NiMgC2 in P4/nmm, No. 129; r2SCAN; density: 4.326 g/cm³; mean distance to the nearest neighbour: 1.731 Å; lattice constant a: 3.345 Å; lattice constant c: 7.344 Å; mean distance from the Mg site to its 5 nearest neighbours: 2.344 Å
Co2LiIO6 in R3, No. 146; HSE06; density: 5.926 g/cm³; mean distance to the nearest neighbour: 1.935 Å; lattice constant a: 5.128 Å; lattice constant c: 12.84 Å; mean distance from the Co site to its 6 nearest neighbours: 1.913 Å